DFT results

[MACE-MPA-0 (machine-learned potential)] ZrIr5 in P2/m: shear modulus (Hill average) = 166.4 GPa, Young's modulus (Hill average) = 422.0 GPa, Poisson's ratio (Hill average) = 0.268, longitudinal speed of sound in a polycrystal = 5.255 km/s, transverse speed of sound in a polycrystal = 2.958 km/s, elastic Debye temperature = 394.6 K